When a Cl atom (bonded to In; accepting an H bond from O; one of 2 alike) of intact adsorbed InCl3 on amorphous HfO₂ with 6.7 OH groups/nm² (coverage 0.84 per nm²) is calculated with PBEsol ΔSCF on r²SCAN+rVV10 geometries (remark: its lab check passed, but had no case like this; one small patch, and a learned potential made the glass), the core-level Cl 2p3/2 binding energy (from the vacuum level of the adsorbate-free surface, calibrated to one measured line) is 203.21 eV. When a Cl atom (bonded to Si; one of 2 alike) of intact adsorbed SiCl2 on alpha-quartz SiO₂(0001) bearing 9.7 geminal silanol groups per square nanometer (coverage 0.70 per nm²) is calculated with PBEsol ΔSCF on r²SCAN+rVV10 geometries (remark: its lab check passed, but had no case like this), the core-level Cl 2p3/2 binding energy (from the vacuum level of the adsorbate-free surface, calibrated to one measured line) is 204.51 eV. We ran PBEsol ΔSCF on r²SCAN+rVV10 geometries on a Cl atom (in Cl5Si2; bonded to Si; Cl-Si 2.10 Å) of reacted Si2Cl6 (split into Cl5Si2 (on Ge) and Cl (on Si)) on bare Si₀.₅Ge₀.₅(100) in the p(2×2) buckled-dimer reconstruction (coverage 0.82 per nm²) (remark: its lab check passed, but had no case like this; one random arrangement of the alloy; other products may be lower) and found that its core-level Cl 2p3/2 binding energy (from the vacuum level of the adsorbate-free surface, calibrated to one measured line) is 205.07 eV. When a Cl atom (in Cl4Si2; bonded to Si, and to Al of the surface; one of 2 alike) of reacted Si2Cl6 (split into Cl4Si2 (on Al and N) and 2 × Cl (on Al)) on bare (101̄0) face of AlN (coverage 1.08 per nm²) is calculated with r²SCAN ΔSCF on r²SCAN+rVV10 geometries (remark: its lab check passed, but had no case like this; other products may be lower), the core-level Cl 2p3/2 binding energy (from the vacuum level of the adsorbate-free surface, calibrated to one measured line) is 205.53 eV. When a Cl atom (bonded to Nb; Cl-Nb 2.33 Å; one of 4 alike) of intact adsorbed NbCl5 on OH/H-terminated Si(100)-(2×1) (one of each per dimer, all OH on the same side of the dimer row) (coverage 0.85 per nm²) is calculated with r²SCAN ΔSCF on r²SCAN+rVV10 geometries (remark: its lab check passed, but had no case like this; the surface is metastable, as it has a lower form; less sure, as electrons probably drifted into a level that the hole pulls down), the core-level Cl 2p3/2 binding energy (from the vacuum level of the adsorbate-free surface, calibrated to one measured line) is 203.34 eV. When a Cl atom (bonded to Ga) of intact adsorbed GaCl3 on adsorbate-free Rh (111) facet (coverage 1.01 per nm²) is calculated with RPBE ΔSCF on r²SCAN+rVV10 geometries (remark: its lab check passed, but had no case like this; at best metastable, as a reacted form is lower; a charge-transfer final state, so the main line may lie higher), the core-level Cl 2p3/2 binding energy (from the Fermi level, calibrated to one measured line) is 197.98 eV. We ran HSE06 ΔSCF on r²SCAN+rVV10 geometries on a Cl atom (in BCl2; bonded to B; one of 2 alike) of reacted BCl3 (split into BCl2HO (with OH from the slab, with no bond to the surface) and Cl (on Ge)) on OH/H-terminated Ge(100)-(2×1) (one of each per dimer, all OH on the same side of the dimer row) (coverage 0.78 per nm²) (remark: its lab check passed, but had no case like this; other products may be lower) and found that its core-level Cl 2p3/2 binding energy (from the vacuum level of the adsorbate-free surface, calibrated to one measured line) is 204.59 eV. We ran r²SCAN ΔSCF on r²SCAN+rVV10 geometries on a Cl atom (in Cl5Si2; bonded to Si, and to Al of the surface) of reacted Si2Cl6 (split into Cl5Si2 (on Al) and Cl (on Al)) on adsorbate-free Al (111) facet (coverage 0.91 per nm²) (remark: its lab check passed, but had no case like this; other products may be lower) and found that its core-level Cl 2p3/2 binding energy (from the Fermi level, calibrated to one measured line) is 199.40 eV.